Relaxed structures from a DFT study of Sb at the coincidence interface of Mo(110) with TiN(001)

They can include metastable forms and reference structures, such as a clean host or a free molecule. Learned potentials proposed many of the starting structures, and made any amorphous part.

A slab (Mo69N40SbTi40), relaxed in r2SCAN with the first 32 atoms held:
150
Lattice="8.1857 0 0 1.819 10.29 0 0 0 33.25" pbc="T T F"
N 4.089 0.005 12.863
N 6.086 2.062 12.922
N 3.911 8.238 12.922
N 8.182 0.005 13.041
Ti 6.168 0.064 13.035
Ti 4.034 2.011 12.991
Ti 6.02 4.098 13.034
Ti 3.977 6.202 13.034
Ti 5.963 8.289 12.991
Ti 3.829 10.236 13.035
N 2.019 2.01 13.082
Ti 8.172 2.113 13.133
N 4.009 4.092 13.115
N 8.086 4.113 13.121
Ti 1.993 4.152 13.093
Ti 8.005 6.148 13.093
N 1.911 6.187 13.121
N 5.988 6.208 13.115
Ti 1.825 8.187 13.133
N 7.979 8.29 13.082
Mo 4.084 3.924 15.32
Mo 5.913 6.376 15.32
Mo 2.296 1.404 15.428
Mo 7.701 8.896 15.428
Mo 7.676 1.217 15.636
Mo 5.024 1.285 15.592
Mo 6.889 3.854 15.612
Mo 3.108 6.446 15.612
Mo 4.973 9.015 15.592
Mo 2.321 9.083 15.636
Mo 1.295 3.851 15.683
Mo 8.702 6.449 15.683
N 2.042 0.005 6.498
N 6.136 0.005 6.498
N 4.043 2.067 6.505
N 8.138 2.067 6.509
N 1.952 4.123 6.532
N 6.045 4.124 6.523
N 3.952 6.176 6.524
N 8.045 6.177 6.532
N 1.859 8.233 6.509
N 5.954 8.233 6.505
Ti 4.089 0.005 6.669
Ti 8.182 0.005 6.69
Ti 1.997 2.068 6.703
Ti 6.091 2.07 6.685
Ti 3.998 4.125 6.712
Ti 8.091 4.125 6.714
Ti 1.906 6.175 6.714
Ti 5.999 6.175 6.712
Ti 3.906 8.231 6.685
Ti 8 8.232 6.702
Ti 2.038 0.005 8.713
N 4.089 0.005 8.676
Ti 6.14 0.005 8.713
N 8.182 0.005 8.716
N 1.997 2.065 8.735
Ti 4.042 2.066 8.723
N 6.092 2.065 8.701
Ti 8.14 2.064 8.722
Ti 1.952 4.121 8.746
Ti 6.044 4.125 8.739
N 8.091 4.122 8.747
N 1.906 6.178 8.746
Ti 3.953 6.175 8.74
Ti 8.045 6.179 8.747
Ti 1.857 8.236 8.722
N 3.905 8.235 8.7
Ti 5.955 8.234 8.722
N 8 8.235 8.735
N 3.998 4.122 8.752
N 5.999 6.178 8.752
Ti 4.089 0.005 10.83
Ti 6.102 2.06 10.843
Ti 3.895 8.24 10.842
N 2.038 0.004 10.872
N 6.14 0.005 10.872
Ti 8.182 0.005 10.861
Ti 1.989 2.057 10.878
N 4.042 2.064 10.872
N 8.141 2.062 10.904
N 1.95 4.12 10.931
Ti 3.994 4.117 10.909
N 6.047 4.125 10.903
Ti 8.098 4.114 10.886
Ti 1.9 6.186 10.885
N 3.951 6.176 10.903
Ti 6.003 6.183 10.908
N 8.047 6.18 10.932
N 1.856 8.238 10.904
N 5.956 8.236 10.872
Ti 8.008 8.243 10.879
Mo 4.086 0.006 17.676
Mo 3.171 2.606 17.73
Mo 5.876 2.583 17.712
Mo 5 5.149 17.716
Mo 4.111 7.718 17.712
Mo 6.814 7.701 17.729
Mo 1.367 0.045 17.778
Mo 8.634 2.554 17.79
Mo 2.298 5.141 17.768
Mo 7.695 5.16 17.767
Mo 9.535 7.751 17.787
Mo 8.627 10.255 17.777
Mo 2.282 1.293 19.967
Mo 4.989 1.296 19.974
Mo 7.704 1.294 19.98
Mo 1.349 3.864 19.997
Mo 4.091 3.864 19.968
Mo 6.799 3.859 19.981
Mo 3.179 6.44 19.959
Mo 5.894 6.44 19.977
Mo 8.628 6.438 19.968
Mo 2.278 9.011 19.994
Mo 5.003 9.018 19.975
Mo 7.703 9.013 19.965
Mo 1.356 0.012 22.191
Mo 4.089 0.023 22.222
Mo 6.808 0.015 22.208
Mo 3.173 2.576 22.209
Mo 5.885 2.566 22.225
Mo 8.626 2.58 22.195
Mo 7.696 5.138 22.213
Mo 2.254 5.166 22.186
Mo 4.977 5.156 22.2
Mo 4.1 7.743 22.211
Mo 6.82 7.724 22.2
Mo 9.546 7.714 22.188
Mo 2.207 1.305 24.41
Mo 7.767 1.285 24.409
Mo 1.321 3.883 24.405
Mo 4.051 3.924 24.42
Mo 5.896 6.44 24.434
Mo 8.624 6.424 24.427
Mo 3.171 6.459 24.427
Mo 2.287 8.997 24.402
Mo 7.74 8.957 24.419
Mo 6.79 3.849 24.453
Mo 5.004 9.035 24.452
Sb 4.987 1.296 24.868
Mo 4.972 5.215 26.537
Mo 7.709 5.219 26.517
Mo 4.081 7.663 26.517
Mo 6.82 7.669 26.533
Mo 1.239 0.042 26.614
Mo 0.552 2.553 26.616
Mo 2.92 2.752 26.609
Mo 2.28 5.121 26.598
Mo 9.514 7.763 26.596
Mo 8.874 10.135 26.603

A slab (Mo69N40SbTi40), relaxed in r2SCAN with the first 32 atoms held:
150
Lattice="8.1857 0 0 1.819 10.29 0 0 0 33.25" pbc="T T F"
N 4.089 0.005 12.863
N 6.086 2.062 12.922
N 3.911 8.238 12.922
N 8.182 0.005 13.041
Ti 6.168 0.064 13.035
Ti 4.034 2.011 12.991
Ti 6.02 4.098 13.034
Ti 3.977 6.202 13.034
Ti 5.963 8.289 12.991
Ti 3.829 10.236 13.035
N 2.019 2.01 13.082
Ti 8.172 2.113 13.133
N 4.009 4.092 13.115
N 8.086 4.113 13.121
Ti 1.993 4.152 13.093
Ti 8.005 6.148 13.093
N 1.911 6.187 13.121
N 5.988 6.208 13.115
Ti 1.825 8.187 13.133
N 7.979 8.29 13.082
Mo 4.084 3.924 15.32
Mo 5.913 6.376 15.32
Mo 2.296 1.404 15.428
Mo 7.701 8.896 15.428
Mo 7.676 1.217 15.636
Mo 5.024 1.285 15.592
Mo 6.889 3.854 15.612
Mo 3.108 6.446 15.612
Mo 4.973 9.015 15.592
Mo 2.321 9.083 15.636
Mo 1.295 3.851 15.683
Mo 8.702 6.449 15.683
N 2.042 0.005 6.498
N 6.136 0.005 6.498
N 4.043 2.067 6.505
N 8.138 2.067 6.509
N 1.952 4.123 6.532
N 6.045 4.124 6.524
N 3.952 6.176 6.524
N 8.045 6.177 6.532
N 1.859 8.233 6.509
N 5.954 8.233 6.505
Ti 4.089 0.005 6.669
Ti 8.182 0.005 6.69
Ti 1.997 2.068 6.703
Ti 6.091 2.07 6.685
Ti 3.998 4.125 6.713
Ti 8.091 4.125 6.714
Ti 1.906 6.175 6.714
Ti 5.999 6.175 6.713
Ti 3.906 8.23 6.685
Ti 8 8.232 6.703
Ti 2.038 0.005 8.713
N 4.089 0.005 8.676
Ti 6.14 0.005 8.713
N 8.182 0.005 8.716
N 1.997 2.065 8.735
Ti 4.042 2.066 8.722
N 6.092 2.065 8.701
Ti 8.14 2.064 8.722
Ti 1.952 4.121 8.746
Ti 6.044 4.125 8.739
N 8.091 4.122 8.747
N 1.905 6.178 8.747
Ti 3.953 6.175 8.739
Ti 8.045 6.179 8.746
Ti 1.857 8.236 8.722
N 3.905 8.235 8.701
Ti 5.955 8.234 8.722
N 8 8.235 8.735
N 3.998 4.122 8.752
N 6 6.178 8.751
Ti 4.089 0.005 10.83
Ti 6.102 2.06 10.843
Ti 3.895 8.24 10.843
N 2.038 0.005 10.872
N 6.14 0.005 10.872
Ti 8.182 0.005 10.861
Ti 1.989 2.057 10.879
N 4.042 2.064 10.872
N 8.141 2.062 10.904
N 1.95 4.12 10.932
Ti 3.994 4.117 10.909
N 6.046 4.125 10.903
Ti 8.098 4.114 10.885
Ti 1.9 6.186 10.885
N 3.951 6.176 10.903
Ti 6.003 6.183 10.908
N 8.047 6.18 10.932
N 1.856 8.238 10.904
N 5.956 8.236 10.872
Ti 8.008 8.243 10.879
Mo 4.085 0.006 17.677
Mo 3.177 2.603 17.729
Mo 5.878 2.582 17.711
Mo 5.001 5.151 17.714
Mo 4.113 7.719 17.713
Mo 6.818 7.699 17.724
Mo 1.365 0.046 17.774
Mo 0.459 2.552 17.788
Mo 2.3 5.141 17.773
Mo 7.695 5.155 17.767
Mo 9.536 7.748 17.787
Mo 8.629 10.256 17.781
Mo 2.287 1.289 19.976
Mo 4.992 1.296 19.981
Mo 7.707 1.294 19.988
Mo 1.357 3.868 19.985
Mo 4.101 3.852 19.976
Mo 6.816 3.863 19.977
Mo 3.183 6.431 19.966
Mo 5.896 6.433 19.968
Mo 8.636 6.445 19.976
Mo 2.287 9.005 19.982
Mo 4.999 9.005 19.968
Mo 7.703 9.015 19.968
Mo 1.367 0.013 22.2
Mo 4.097 0.023 22.225
Mo 6.829 0 22.186
Mo 0.457 2.579 22.206
Mo 3.173 2.584 22.218
Mo 5.888 2.562 22.241
Mo 2.274 5.15 22.192
Mo 4.995 5.143 22.207
Mo 7.704 5.131 22.213
Mo 4.097 7.739 22.211
Mo 6.815 7.719 22.193
Mo 9.54 7.714 22.183
Mo 5.03 1.282 24.441
Mo 7.731 1.316 24.399
Mo 1.344 3.867 24.432
Mo 3.19 6.422 24.432
Mo 5.913 6.444 24.437
Mo 8.643 6.433 24.434
Mo 2.254 9.021 24.426
Mo 7.69 9.008 24.387
Mo 2.3 1.274 24.459
Mo 4.092 3.848 24.471
Mo 6.807 3.885 24.467
Mo 4.984 9.02 24.454
Mo 4.998 5.221 26.544
Mo 7.743 5.261 26.519
Mo 1.395 7.729 26.488
Mo 4.114 7.666 26.529
Mo 6.826 7.748 26.528
Mo 3.139 10.241 26.476
Mo 0.522 2.565 26.563
Mo 2.931 2.646 26.595
Mo 2.289 5.109 26.598
Sb 6.632 0.126 26.829
